Simulation summary

Calculations on a Se_i (q = 0) center in BaSrSe2O6 in R-3 (relative to the pure elements, supercell of 30 atoms) with r2SCAN meta-GGA yield a ΔE_f of 1.70 eV.

With r2SCAN+SOC, we obtain for a V_In (q = 0) center in Pd5CuIn2 in Pbam (relative to the pure elements, supercell of 32 atoms) (remark: doubtful: it includes the strain energy of another functional's geometry) a ΔE_f of 3.16 eV.

With DFT (PBEsol), we obtain for a V_Y (q = 0) center (site 1 of 2) in Y3Sc4N7 in R-3m (relative to the pure elements, supercell of 42 atoms) (remark: doubtful: it relaxed to a cell whose proportions differ from the given one's by over 8%) a ΔE_f of 8.72 eV.

With r2SCAN meta-GGA, we obtain for a V_Sc (q = 0) center in ScPdAg in Cmcm (relative to the pure elements, supercell of 36 atoms) a ΔE_f of 2.62 eV.

Calculations on a Ba_La (q = 0) center in BaLaNO in R3m (relative to the pure elements, supercell of 28 atoms) with DFT (PBEsol) yield a ΔE_f of 2.68 eV.

Calculations on a H_i (q = 0) center in Ta2NbMoB4 in Amm2 (relative to the pure elements, supercell of 24 atoms) with PET-OMAD-S (machine-learned potential) yield a ΔE_f of 0.63 eV.

Calculations on a C_i (q = 0) center in Ir5Co4 in I4/mmm (relative to the pure elements, supercell of 27 atoms) with r2SCAN meta-GGA (remark: not the ground state) yield a ΔE_f of 1.02 eV.

With DFT (PBEsol), we obtain for a H_i (q = 0) center in CuGa4AlO8 in F-43m (relative to the pure elements, supercell of 28 atoms) (remark: doubtful: a missing or small moment may come from starting with too little spin, or none) a ΔE_f of 1.35 eV.

Calculations on a V_Sn (q = 0) center in CrSnO2 in P63/mmc (relative to the pure elements, supercell of 32 atoms) with HSE06 hybrid DFT (remark: doubtful: it includes the strain energy of another functional's geometry) yield a ΔE_f of 0.55 eV.

Calculations on a neutral Pt vacancy (next to 6 Ag and 6 Pt) in Pt7Ag5 in C2/m (36-atom cell, Ag-rich) with HSE06 hybrid DFT (remark: doubtful: it includes the strain energy of another functional's geometry) yield a ΔE_f of 1.66 eV.

Calculations on a V_In (q = 0) center (site 1 of 2) in In3GaSb4 in P-4m2 (relative to the pure elements, supercell of 32 atoms) with HSE06 hybrid DFT (remark: doubtful: it includes the strain energy of another functional's geometry) yield a ΔE_f of 3.12 eV.

Calculations on a V_S (q = 0) center (site 1 of 3) in PdNb2S6 in C2/m (relative to the pure elements, supercell of 27 atoms) with r2SCAN+rVV10 yield a ΔE_f of 2.63 eV.

With MACE-MPA-0 (machine-learned potential), we obtain for a V_Hf (q = 0) center in HfZr3O8 in I-42m (relative to the pure elements, supercell of 48 atoms) a ΔE_f of 15.60 eV.

With MS1, we obtain for a v_Cl (q = 0) center in vanadium trichloride (VCl3) in P-31m (supercell of 24 atoms, under vanadium-rich conditions) (remark: doubtful: it includes the strain energy of another functional's geometry) a ΔE_f of 0.49 eV.

With MACE-MPA-0 (machine-learned potential), we obtain for a neutral Ga-on-Sb antisite in Ga5As4Sb in I-4 (40-atom cell, from the pure elements) a ΔE_f of 0.71 eV.

Calculations on a V_Pd (q = 0) center in Y2PdGa in Fm-3m (relative to the pure elements, supercell of 32 atoms) with r2SCAN+SOC yield a ΔE_f of 1.85 eV.

With r2SCAN meta-GGA, we obtain for a V_Zn (q = 0) center in MgCd2ZnO4 in P2/m (relative to the pure elements, supercell of 32 atoms) a ΔE_f of 5.05 eV.

Calculations on a neutral H interstitial in Y4Pd3Ge in Pmm2 (32-atom cell, from the pure elements) with PET-OMat-S (machine-learned potential) yield a ΔE_f of -0.53 eV.

With HSE06 hybrid DFT, we obtain for a neutral N interstitial in CaMg4Ag2 in P42/mnm (28-atom cell, from the pure elements) (remark: doubtful: it includes the strain energy of another functional's geometry) a ΔE_f of -0.09 eV.

With DFT (PBEsol), we obtain for a V_Ti (q = 0) center (site 2 of 2) in Ti4AgAl5 in P4/mmm (relative to the pure elements, supercell of 40 atoms) a ΔE_f of 1.86 eV.

With HSE06 hybrid DFT, we obtain for a Ni_Nb (q = 0) center in Nb6NiAu in Pm-3 (relative to the pure elements, supercell of 32 atoms) (remark: doubtful: it includes the strain energy of another functional's geometry) a ΔE_f of 0.37 eV.

Calculations on a V_Pt (q = 0) center (next to 4 Ga and 8 Pt) in HfPt6Ga in P4/mmm (relative to the pure elements, supercell of 32 atoms) with rMS-RPBEl (remark: doubtful: it includes the strain energy of another functional's geometry) yield a ΔE_f of 1.57 eV.

With revTPSS, we obtain for a Zr_i (q = 0) center in Hf3ZrO8 in Pmm2 (relative to the pure elements, supercell of 24 atoms) (remark: doubtful: it includes the strain energy of another functional's geometry) a ΔE_f of 3.28 eV.

Calculations on a Zn_Mg (q = 0) center (4-fold site) in Mg5Zn4Al4 in P-1 (relative to the pure elements, supercell of 26 atoms) with DFT-LDA (remark: doubtful: it includes the strain energy of another functional's geometry) yield a ΔE_f of 0.19 eV.

Calculations on a neutral Ge vacancy (next to 2 Ge and 8 Mo) in VMo4Ge3 in C2/c (32-atom cell, from the pure elements) with r2SCAN meta-GGA yield a ΔE_f of 0.89 eV.

With SCAN+rVV10, we obtain for a V_Zr (q = 0) center (next to 6 Mg and 6 Zr) in Mg4Zr5 in I4/mmm (supercell of 27 atoms, under zirconium-rich conditions) (remark: doubtful: it includes the strain energy of another functional's geometry) a ΔE_f of 1.81 eV.

With DFT-LDA, we obtain for a Mg_P (q = 0) center in a sheet of CaMgP2Se6 (relative to the pure elements, supercell of 30 atoms) (remark: doubtful: it includes the strain energy of another functional's geometry) a ΔE_f of 1.80 eV.

Calculations on a Li_i (q = 0) center in AgS2 in P2/c (supercell of 24 atoms, under sulfur-rich conditions) with DFT-LDA (remark: doubtful: it includes the strain energy of another functional's geometry) yield a ΔE_f of -1.93 eV.

With r2SCAN meta-GGA, we obtain for a V_Pd (q = 0) center (site 4 of 4) in HfPd9Bi2 in P4/mmm (relative to the pure elements, supercell of 24 atoms) a ΔE_f of 1.47 eV.

With DFT (PBEsol), we obtain for a V_Ba (q = 0) center in BaAgI3 in C2/m (relative to the pure elements, supercell of 30 atoms) a ΔE_f of 6.51 eV.

With HSE06 hybrid DFT, we obtain for a V_Al (q = 0) center in InGa2AlSb4 in P-42m (relative to the pure elements, supercell of 32 atoms) (remark: doubtful: it includes the strain energy of another functional's geometry) a ΔE_f of 3.13 eV.

Calculations on a neutral Ir-on-Al antisite in Ir6InAl in P4/mmm (32-atom cell, from the pure elements) with HSE06 hybrid DFT (remark: doubtful: it includes the strain energy of another functional's geometry) yield a ΔE_f of 0.61 eV.